Relaxed structures from a DFT study of these cases:
- a regular Si-Si bond with added 2 H near the interface of Si4O5N2 on Si(001)
- a regular Si-Si bond near the interface of Si4O5N2 on Si(001)

They can include metastable forms and reference structures, such as a clean host or a free molecule. Learned potentials proposed many of the starting structures, and made any amorphous part.

A periodic cell (H8N22O54Si154), relaxed in HSE06:
238
Lattice="11.5491 0 0 0 11.5491 0 -0.5436 -0.5228 28.8671" pbc="T T T"
H 6.42 3.594 0.225
O 10.911 7.244 0.158
O 0.378 11.342 0.33
O 3.286 11.308 0.333
Si 9.297 3.779 0.49
Si 10.286 11.395 0.53
Si 2.292 3.557 0.62
Si 4.925 11.236 0.627
O 5.153 6.006 0.688
Si 4.564 7.51 0.695
Si 5.202 3.381 0.97
Si 9.465 7.416 0.987
Si 2.263 7.58 1.042
Si 1.834 11.347 1.134
Si 9.543 1.772 1.815
O 5.546 8.086 1.857
Si 1.782 5.509 2.019
Si 9.542 9.548 1.967
Si 5.491 1.456 2.119
Si 1.855 1.839 2.213
Si 5.395 5.296 2.193
Si 9.301 5.467 2.178
Si 5.513 9.669 2.311
Si 1.804 9.421 2.395
Si 7.575 1.713 3.271
Si 11.357 1.867 3.392
Si 11.352 5.529 3.385
Si 7.606 9.648 3.399
Si 7.374 5.607 3.464
Si 11.323 9.445 3.524
Si 3.704 1.731 3.624
Si 3.564 5.608 3.582
Si 3.668 9.576 3.76
Si 7.49 7.617 4.728
Si 7.58 -0.068 4.827
Si 7.487 3.638 4.752
Si 11.33 7.473 4.796
Si 11.356 11.453 4.772
Si 3.684 3.689 4.925
Si 11.363 3.699 4.852
Si 3.657 7.546 4.927
Si 3.631 -0.084 5.058
Si 9.4 7.533 6.146
Si 9.477 -0.102 6.193
Si 1.728 3.681 6.238
Si 5.63 3.672 6.225
Si 9.407 3.694 6.169
Si 1.69 7.539 6.207
Si 5.626 7.559 6.2
Si 5.65 11.428 6.224
Si 1.652 -0.108 6.253
Si 9.411 5.626 7.544
Si 1.683 9.485 7.542
Si 9.442 9.483 7.512
Si 1.706 1.782 7.617
Si 5.616 1.766 7.599
Si 9.448 1.792 7.577
Si 1.73 5.626 7.583
Si 5.638 5.627 7.56
Si 5.607 9.487 7.559
Si 3.667 1.753 8.921
Si 7.529 1.76 8.946
Si 3.686 5.635 8.918
Si 11.343 5.632 8.932
Si 3.633 9.499 8.869
Si 7.533 9.495 8.91
Si 11.344 9.496 8.917
Si 11.354 1.781 8.968
Si 7.526 5.632 8.952
Si -0.184 -0.155 10.324
Si 3.649 -0.167 10.284
Si 7.519 -0.157 10.323
Si -0.182 3.699 10.3
Si 3.677 3.679 10.259
Si 7.517 3.684 10.277
Si -0.18 7.591 10.274
Si 3.651 7.601 10.253
Si 7.528 7.587 10.279
Si 9.431 3.648 11.62
Si 1.767 3.663 11.636
Si 5.592 3.686 11.626
Si 9.458 7.613 11.629
Si 5.577 7.667 11.604
Si 1.758 -0.167 11.692
Si 5.558 -0.158 11.661
Si 9.448 -0.149 11.69
Si 1.741 7.566 11.655
Si 9.479 5.62 12.84
Si 5.533 5.699 12.838
Si 5.56 1.762 13.014
Si 1.754 5.593 12.96
Si 1.744 1.762 13.059
Si 9.439 1.767 13.059
Si 1.799 9.466 13.082
Si 5.612 9.526 13.11
Si 9.444 9.498 13.078
Si 7.511 5.781 14.031
Si -0.213 5.445 14.246
Si 3.695 5.677 14.302
Si -0.184 1.718 14.438
Si 7.477 1.729 14.38
Si 3.672 1.816 14.434
Si -0.156 9.425 14.402
Si 3.711 9.46 14.527
Si 7.553 9.629 14.516
Si 7.329 3.867 15.278
Si -0.123 7.366 15.529
Si 7.53 7.546 15.582
Si 3.612 3.813 15.738
Si -0.185 -0.225 15.807
Si 3.732 -0.097 15.813
Si -0.264 3.623 15.831
Si 3.741 7.47 15.867
Si 7.619 -0.008 16.057
Si 9.066 3.865 16.743
Si 5.623 4.449 16.788
Si 9.486 7.077 16.769
Si 5.788 6.798 16.947
Si 1.693 6.877 16.922
Si 1.746 0.19 17.02
H 1.731 1.69 17.017
Si 1.706 4.373 17.059
Si 5.574 -0.034 17.309
N 9.293 5.428 17.417
Si 9.682 -0.03 17.477
O 8.294 2.758 17.76
O 1.397 7.839 18.228
O 5.359 10.121 18.206
O 6.036 3.95 18.331
N 5.646 1.349 18.424
N 9.768 7.636 18.403
O 9.482 10.234 18.446
O 10.238 1.118 18.544
O 1.984 3.708 18.544
O 6.3 6.972 18.502
Si 6.897 2.6 18.594
Si 9.706 6.015 18.948
Si 1.847 -0.049 19.357
Si 9.394 8.941 19.41
O 11.137 5.457 19.463
N 3.562 -0.098 19.609
O 3.427 8.673 19.57
Si 4.432 9.949 19.552
Si 1.822 8.374 19.684
Si 4.54 1.325 19.788
N 1.048 1.489 19.947
Si 7.151 7.071 19.881
Si 10.873 1.317 20.043
Si 1.926 3.04 20.024
N 7.807 8.676 20.005
N 1.198 9.99 20.05
O 7.404 2.323 20.096
N 8.499 5.938 20.132
N 3.483 2.521 20.572
O 1.37 7.104 20.676
O 10.385 9.025 20.744
O 7.565 -0.291 20.806
Si 0.456 5.708 20.815
O 5.422 9.718 20.806
O 10.621 -0.015 20.908
O 10.157 2.482 20.923
H 6.155 6.847 20.932
O 1.332 4.3 20.963
Si 7.025 9.755 21.06
Si 7.049 1.194 21.224
Si -0.09 10.186 21.176
N 5.37 1.162 21.332
Si 9.031 5.657 21.737
N 10.769 5.876 22.035
H 2.908 0.509 22.082
Si 3.884 1.601 22.069
O 8.648 4.163 22.222
Si 9.254 2.672 22.279
O 7.984 1.669 22.451
O 8.108 6.703 22.561
O 7.333 9.282 22.59
O 0.54 10.359 22.671
Si 7.241 7.835 23.309
O 5.65 7.464 23.354
O 3.971 2.017 23.644
O 10.143 2.437 23.599
H 1.282 4.704 23.713
Si 10.986 6.141 23.728
O 10.835 7.721 24.1
Si 0.999 10.884 24.162
H 7.06 4.472 24.282
N 0.874 5.407 24.313
O 3.227 8.13 24.31
O 2.497 -0.056 24.365
O 9.653 5.536 24.445
O 0.042 0.546 24.623
Si 4.702 7.546 24.659
Si 3.595 1.015 24.911
N 7.852 7.781 24.908
Si 10.472 1.647 24.965
N 7.083 5.06 25.1
N 0.88 9.484 25.134
O 4.568 6.065 25.34
Si 8.401 6.125 25.292
O 4.901 0.191 25.402
Si 10.921 8.734 25.369
Si 2.196 8.488 25.531
O 9.788 9.876 25.48
O 9.213 0.872 25.622
H 7.411 2.636 25.773
N 5.375 8.603 25.832
O 10.959 2.747 26.032
Si 1.397 5.508 25.96
Si 7.056 8.823 26.038
N 7.26 10.539 26.047
O 3.109 1.94 26.142
Si 5.72 5.213 26.115
O 1.825 7.049 26.173
Si 8.894 10.978 26.275
O 2.553 4.457 26.408
Si 5.868 -0.168 26.673
N 5.19 3.672 26.673
O 10.915 7.886 26.739
O 2.952 9.326 26.67
N 8.886 6.144 26.92
Si 6.636 2.721 27.003
Si 3.519 3.273 27.007
N 0.042 5.229 27.002
Si 4.437 9.025 27.196
O 6.256 1.201 27.432
Si -0.328 3.592 27.376
O 6.296 6.038 27.398
Si 10.481 6.476 27.422
O 7.467 8.365 27.543
Si 7.64 6.782 27.927
N 5.074 10.448 27.904
O 9.205 10.995 27.867
O 0.862 2.824 28.138
O 7.609 3.285 28.191
O 4.354 7.803 28.223
O 10.064 3.595 28.478
H 1.219 7.298 28.545
N 3.315 3.004 28.726
